Simulation summary

compound  system  method  remark  mean ICOHP per Cl–Si bond, added Cl with 1 Si neighbours [eV]  average Cl–Si ICOBI of added Cl atoms coordinated to 1 Si
initially bare Si(100), with buckled dimers (p(2×2)), after adsorbing 3.4 Cl per nm²  1.18 nm² cell  r2SCAN+rVV10  from a provisional projection  -7.13  0.90